Calculated properties

Formula  Space group  Case  Theory  Remark  Result
B2 VRu  Pm-3m  (110) slab, 4.2 Å thick film  HSE06  -  workfunction 4.81 eV
monoclinic Pt2SSe2Te  Pm  antimony atom occupying a tellurium lattice site (site 2 of 2), 1 of 4 replaced  r²SCAN+D3(BJ)  -  electronic density of states near the Fermi level (within about 0.4 eV) 0.206 states/eV per atom
hexagonal LaTiGe3  P63/mmc  neutral interstitial boron atom, simulation box of 30 atoms  optB88-vdW  -  electronic density of states near the Fermi level (within about 0.4 eV) 0.427 states/eV per atom
Nb2Cu  -  (001) surface slab, ~9 Å thick, outermost Nb replaced by Zr  v2-sregTM  -  computed band gap 0.00 eV
triclinic Hf4Zr2S3  P-1  -  HSE06  -  electronic density of states near the Fermi level (within about 0.4 eV) 0.249 states/eV per atom; alloy formation enthalpy from the P-3m1 parent compounds Zr2S and Hf2S 0.467 meV atom⁻¹
K2BC3N3  Fdd2  P substituting for N (5-fold site), 1 in 12  r²SCAN+D3(BJ)-ATM  -  computed largest energy gap near the Fermi level 2.257 eV; computed E_LUMO − E_HOMO 1.450 eV
Cs3CoCl5  I4/mcm  neutral Cl interstitial, 36-atom cell  PBEsol  -  net spin magnetisation per cell 11 μ_B; largest local spin magnetic moment μ_spin 2.392 μ_B
rhombohedral K5AuBi2  R-3m  sodium atom occupying a potassium lattice site (next to 6 Bi and 8 K), 1 of 20 replaced  PBEsol+D3(BJ)  doubtful: it includes the strain energy of another functional's geometry  substitutional energy 0.43 eV
tetragonal Mn2Ga3  P4/m  (110) slab, 8.5 Å thick film  HSE06  doubtful: it includes the strain energy of another functional's geometry  surface formation energy 0.94 J m⁻²
tetragonal Ni2AuCuN  P4/mmm  -  LAK  -  electronic density of states near the Fermi level (within about 0.4 eV) 0.549 states/eV per atom
tetragonal Y12In3Al  P4/mmm  zinc atom occupying an indium lattice site (site 2 of 2), 1 of 6 replaced  HSE06  doubtful: it includes the strain energy of another functional's geometry  substitutional energy 1.14 eV
SrMgZn  P31m  neutral Mg interstitial, 27-atom cell, from the pure elements  PET-MAD-S 1.6 (machine-learned potential)  -  formation energy 1.49 eV
Y2Te3  Fddd  (001) surface, 19.3 Å film  HSE06  -  mean nearest-neighbour distance 3.021 Å; film thickness measured between the outermost atomic centers 17.53 Å; separation of the closest pair of atoms 2.941 Å
rhombohedral RbAu3Si  R3m  (11-20) slab, 13.6 Å thick film  r2SCAN  -  surface formation energy 0.53 J m⁻²
tetragonal Ti2Si  I4/mcm  -  LDA  doubtful: it includes the strain energy of another functional's geometry  formation energy per atom -0.71 eV/atom
Ce2Ru2Al  -  (010) surface slab, thickness t ≈ 10 Å  HSE12s  -  computed band gap 0.00 eV
cubic PtPdAuBi  F-43m  -  PBEsol  -  cell length a 6.598 Å
1T-TiSe2  -  germanium atom occupying a selenium lattice site, 1 of 18 replaced  MS-PBEl  doubtful: it includes the strain energy of another functional's geometry  substitutional energy 2.85 eV
trigonal SrLaCu2Sb2  P-3m1  (11-20) slab, 8.8 Å thick film  SG4  -  workfunction 3.16 eV
Cu2InAlS3Se  P1  -  PET-OMat-S (machine-learned potential)  -  V/N 21.0 Å³ per atom
AlNbO4  F-43m  neutral Nb vacancy, 24-atom cell  SCAN  -  net spin magnetisation per cell 5 μ_B; largest local spin magnetic moment μ_spin 0.711 μ_B
WMoSSe3  -  neutral selenium vacancy (site 2 of 3) in a sheet, simulation box of 36 atoms  optB88-vdW  doubtful  ionisation energy 5.77 eV
trigonal Zr6GeSb2  P31m  -  vdW-DF-C09  -  electronic density of states near the Fermi level (within about 0.4 eV) 0.631 states/eV per atom
trigonal SnPt3S4Se4  P3m1  neutral tin vacancy, simulation box of 48 atoms  r²SCAN+rVV10  -  computed largest energy gap near the Fermi level 0.448 eV; computed E_LUMO − E_HOMO 0.000 eV